Calculated properties

SCAN+rVV10 run on ZrHf₄SSe₉ (P3m1, trigonal), neutral zirconium on the hafnium site (site 4 of 4), 45-atom cell, from the pure elements (remark: doubtful: it includes the strain energy of another functional's geometry) finished: formation energy E_f = -0.16 eV
DFT-LDA run on Sr2AlGeBi (P21/m) (remark: doubtful: it includes the strain energy of another functional's geometry) finished: E_f = -0.59 eV/atom
N12 run on Sn₈Ge₃Si₅ (Pm, monoclinic) finished: density of states N(E) averaged over approximately EF ± 0.4 eV = 0.114 states/eV per atom
DFT (PBEsol) run on NiTiSi (P-62m, hexagonal), (10-10) surface, 15.7 Å film finished: density of states N(E) averaged over approximately EF ± 0.2 eV = 0.781 states/eV per atom
HSE06 hybrid DFT run on SnAu₂SrS₄ (I222, orthorhombic), (010) surface, 19.0 Å film finished: calculated E_gap = 2.06 eV
r2SCAN meta-GGA run on Pb₇Ge₅O₁₆ (Pm, monoclinic) finished: E_f = -1.16 eV/atom
revTPSS run on ZrICl (C2/m, monoclinic), 2D form, 1 layer finished: ionisation energy = 4.16 eV
r2SCAN meta-GGA run on Ca3Pd2Sn3 (P-1), neutral Ca vacancy (14-fold site), 32-atom cell (remark: doubtful: the average over energy may be far from the value at the Fermi level itself, and can even change the other way) finished: density of states N(E) averaged over approximately EF ± 0.4 eV = 0.422 states/eV per atom
SevenNet-0 (machine-learned potential) run on Zn₃S₂Te (Imm2, orthorhombic) finished: bulk elastic modulus = 58 GPa
HSE06 hybrid DFT run on Hg₂Cd₃Te₅ (Cm, monoclinic), sulfur on the tellurium site (next to 4 Cd), 1 in 15 finished: calculated largest gap near EF = 0.751 eV, calculated energy separation between the highest filled and lowest empty states = 0.751 eV
AM05 run on HfV2O6 (C2/m) finished: largest on-site spin moment = 0.971 μB
HSE06 hybrid DFT run on ZnPtBa (P6₃/mmc, hexagonal), indium on the zinc site, 1 in 12 finished: density of states N(E) averaged over approximately EF ± 0.4 eV = 0.382 states/eV per atom
vdW-DF-C09 run on Al₂IrCd (Cmcm, orthorhombic) finished: calculated E_gap = 0.00 eV
HSE06 hybrid DFT run on SnPb₄Se₅ (Immm, orthorhombic), (100) surface, 8.6 Å film finished: calculated smallest direct gap = 1.618 eV
DFT (PBEsol) run on RuMnCrSb (F-43m, cubic) (remark: doubtful) finished: density of states N(E) averaged over approximately EF ± 0.4 eV = 0.526 states/eV per atom, spin polarization around the Fermi energy = 72.75 %, largest on-site spin moment = 3.196 μB
DFT (PBEsol) run on NaGeSb (P6₃mc, hexagonal), (10-10) surface, 7.0 Å film finished: E_vac − E_CBM = 3.44 eV